Compound & Symmetry & Case & Functional & Remark & Result & measured \\
\hline
ZnSe & R3m, no. 160 & - & HSE06 & - & calculated widest DOS gap near the Fermi level EF 2.452 eV; calculated E_LUMO − E_HOMO 2.452 eV & ZnSe (F-43m): band gap = 2.6 eV (300 K) \\
α-quartz GeO2 & - & bismuth dopant on a germanium site, 1/9 substitution & optB88-vdW & - & calculated widest DOS gap near the Fermi level EF 2.028 eV; calculated E_LUMO − E_HOMO 0.152 eV & undoped GeO2 (hexagonal, quartz type, P3121): band gap = 6.6 eV \\
Sr-hardystonite (Sr2ZnSi2O7) & - & lead dopant on a silicon site, 1/8 substitution & DD-r2SCANH & - & calculated widest DOS gap near the Fermi level EF 6.071 eV; calculated E_LUMO − E_HOMO 6.071 eV & - \\
Hf2ZrTiS8 & P3m1, no. 156 & - & DD-RSH-CAM & - & calculated widest DOS gap near the Fermi level EF 1.414 eV; calculated E_LUMO − E_HOMO 1.414 eV & - \\
In6Ga2As5Sb3 & Cm, no. 8 & - & HSE06 & - & calculated widest DOS gap near the Fermi level EF 0.278 eV; calculated E_LUMO − E_HOMO 0.278 eV & - \\
Zn7S6Se & R3m, no. 160 & - & HISS & - & calculated widest DOS gap near the Fermi level EF 3.175 eV; calculated E_LUMO − E_HOMO 3.175 eV & - \\
Ag2SiTe3 & Cc & Br substituting for Te (site 1 of 3), 1 in 18 & GGA-PBEsol & - & calculated widest DOS gap near the Fermi level EF 0.302 eV; calculated E_LUMO − E_HOMO 0.000 eV & - \\
HfSn2S3Se3 & - & sheet & HISS & - & calculated widest DOS gap near the Fermi level EF 1.645 eV; calculated E_LUMO − E_HOMO 1.645 eV & - \\
Cd7S5Se2 & I-4m2, no. 119 & - & LDA & - & calculated widest DOS gap near the Fermi level EF 0.549 eV; calculated E_LUMO − E_HOMO 0.549 eV & - \\
MgCd2Zn5O8 & Pm, no. 6 & neutral cadmium antisite on the zinc site (site 5 of 5), cell size N_atoms = 32 & r²SCAN & - & calculated widest DOS gap near the Fermi level EF 0.674 eV; calculated E_LUMO − E_HOMO 0.674 eV & - \\
K2Li2PbO4 & C2/m, no. 12 & - & HSE06 & - & calculated widest DOS gap near the Fermi level EF 3.021 eV; calculated E_LUMO − E_HOMO 3.021 eV & - \\
CdZn5S4Te2 & P3m1, no. 156 & bismuth dopant on a tellurium site (site 1 of 2), 1/8 substitution & HSE06 & - & calculated widest DOS gap near the Fermi level EF 0.255 eV & - \\
zinc-blende MgSe & F-43m, no. 216 & - & PBEsol+SOC & - & calculated widest DOS gap near the Fermi level EF 2.396 eV; calculated E_LUMO − E_HOMO 2.396 eV & band gap = 4.05 eV (zinc blende, 300 K) \\
Cu2InAlTe4 & I-42m, no. 121 & silver dopant on a copper site, dopant: Ag, 6.25% & HSE06 & - & calculated widest DOS gap near the Fermi level EF 1.150 eV; calculated E_LUMO − E_HOMO 1.150 eV & - \\
SrPb3Ti4O12 & Amm2, no. 38 & gallium dopant on a lead site (site 1 of 3), 1/6 substitution & HSE06 & doubtful & calculated widest DOS gap near the Fermi level EF 1.688 eV & - \\
RbCuCl3 & C2/c, no. 15 & neutral lithium in an interstitial position, cell size N_atoms = 40 & B1WC & doubtful: the moment doesn't fit the electron count, so bands are partly filled on this k-mesh & calculated widest DOS gap near the Fermi level EF 2.951 eV; calculated E_LUMO − E_HOMO 0.000 eV; total spin magnetic moment of the cell 4 μ_B; largest atomic spin magnetic moment 0.575 μ_B & - \\